wurtzite gallium mononitride, Ca-Mn pair (CaGa–MnGa), charge 0, spin 3/2, about Cs symmetry, nucleus: Ga with 4 N at 1.94 to 2.03 Å, 3.15 Å from the atom with the most spin; DD-PBE0 on HSE06 geometries (remark: the isotropic part lacks core polarization); isotropic ⁶⁹Ga hyperfine coupling a: 16.0 MHz; axial ⁶⁹Ga hyperfine coupling b (A∥ = a + 2b): 0.95 MHz
beta-gallium sesquioxide, Be-vacancy pair (BeGa–VO), charge 0, spin 1/2, on the Ga site with 4 O at a mean 1.84 Å and the O site with 3 Ga at a mean 1.91 Å, about Cs symmetry, nucleus: Ga with 4 O at 1.83 to 1.88 Å, 3.42 Å from the atom with the most spin; r2SCAN on HSE06 geometries (remark: this charge is never the stable one; the isotropic part lacks core polarization; in a test radical the isotropic part was over 25% off the all-electron value); isotropic ⁶⁹Ga hyperfine coupling a: 163 MHz; axial ⁶⁹Ga hyperfine coupling b (A∥ = a + 2b): 4.24 MHz